r2SCAN + SOC predicts that FeCu4Al5 (No. 123) has a MCA constant of 0.043 MJ/m³ and a magnetocrystalline anisotropy energy of 0.034 meV per magnetic atom.

r2SCAN predicts that CoIr7 (No. 225) has a mean atoms-in-molecules (AIM) charge on Co of 0.71 e and a mean atoms-in-molecules (AIM) charge on Ir of -0.10 e.

r2SCAN gives Hf3NiIr2Al3 (P-62m) (remark: metallic, and in good metals electrons carry most of the heat) a B/G of 2.21, a v_l of 4.87 km/s, a transverse elastic wave velocity v_t of 2.59 km/s, an average sound velocity of 2.89 km/s, a T_Debye of 339 K and a lower limit of lattice thermal conductivity of 0.86 W/mK.

r2SCAN+rVV10 gives Tl4SeIF (No. 11) a mean atoms-in-molecules (AIM) charge on Tl of 0.58 e, a mean atoms-in-molecules (AIM) charge on Se of -0.93 e, a mean atoms-in-molecules (AIM) charge on I of -0.61 e and a mean atoms-in-molecules (AIM) charge on F of -0.79 e.

r2SCAN gives YF3 (yttrium(III) fluoride) (No. 176) an electric field gradient V_zz at Y of -2.29 ×10²¹ V/m², an asymmetry parameter η of the Y EFG tensor of 0.00, an electric field gradient V_zz at F of -3.42 ×10²¹ V/m² and an asymmetry parameter η of the F EFG tensor of 0.36.

r2SCAN predicts that CsBaSbF6 (No. 143) has an electron effective mass for density of states calculations of 4.3 m_0, a conduction band effective density of states N_c at 300 K of 2.3e+20 cm^-3, an energy offset of the second conduction band from the first of 0.24 eV, a hole effective mass of 9.5 m_0, an effective hole mass for density of states calculations of 15 m_0 and a VB effective density of states at 300 K of 1.4e+21 cm^-3.

r2SCAN+rVV10 gives Li(O2)4 (P2/m) a formation energy from the elements of -0.35 eV per atom.

HSE06 predicts that RbAsF6 (rubidium hexafluoroarsenate(V)) (No. 148) has a calculated band gap of 8.25 eV.

r2SCAN gives La3CoIn (P1) a Drude plasma frequency of 1.64 eV, a Fermi-surface rms average of v_F of 1.94 ×10⁵ m/s, a bulk resistivity × electron mean free path of 37.9 ×10⁻¹⁶ Ω m², a lowest Drude plasma frequency of 1.41 eV, a maximum plasma frequency of 1.87 eV and a ρ_0λ along the best axis of 30.6 ×10⁻¹⁶ Ω m².

r2SCAN gives LaRhO3 (Cmcm) a rigidity modulus of 81.1 GPa, an elastic modulus (E) of 214 GPa, a Poisson's ratio σ of 0.32, a density ρ of 7.80 g/cm3, a bulk modulus (K) of 191 GPa and a universal anisotropy index (5G_V/G_R + K_V/K_R − 6) of 0.64. Experiment gives LaRhO3 (perovskite, Pnma) a density of 7.866 g/cm³ (from unit-cell volume).

r2SCAN gives Nb3Rh3Pt2 (No. 47) a D(E_F) with spin-orbit interaction of 0.58 per eV per atom and a cohesive energy E_c including the spin-orbit interaction of 6.25 eV per atom.

r2SCAN+rVV10 gives SiSe2 (silicon(IV) selenide) (No. 115) a Si 3p PDOS per atom integrated over occupied states of 2.3, a Se 4p PDOS per atom integrated over occupied states of 4.4 and a Se 4p-band center vs. VBM (occupied states) of -3.16 eV.